[HSE06] α-GaN, Ca substitutional on Ga paired with a S substitutional on N, charge +1, spin 1/2, about Cs symmetry, nucleus: Ga with 4 N at 1.90 to 2.02 Å, 2.02 Å from the atom with the most spin: ⁶⁹Ga quadrupole coupling constant = 33.4 MHz, EFG asymmetry parameter η = 0.66, Voronoi spin population of the atom = -0.005 electrons, PAW-sphere s spin population of the atom = -0.004 electrons, net p-electron spin within the atom's projector augmented-wave sphere = -0.010 electrons, d-projected spin magnetization within the atom's PAW sphere = 0.007 electrons